First-principles data

InGaZnO₄ (amorphous, low density, 4.75 g/cm³), O atom (of a hydroxyl; neighbours Ga at 1.92 Å (which has 4 O), Ga at 1.96 Å (4 O); H at 0.967 Å; 0.97 Å from the defect) at an O vacancy holding two H (charge +2; as one H on metal and a hydroxyl; the missing O was bonded to 2 In and 1 Ga; nearest metals Ga at 1.7 Å, In at 2.0 Å, In at 2.4 Å, Ga at 3.3 Å and Zn at 3.8 Å) by LAK ΔSCF on r²SCAN geometries (remark: a learned potential made the glass; without the cell's charged background, about 0.2 eV higher per unit of positive charge) => O 1s XPS binding energy shift vs. the mean over O atoms in the defect-free film 2.62 eV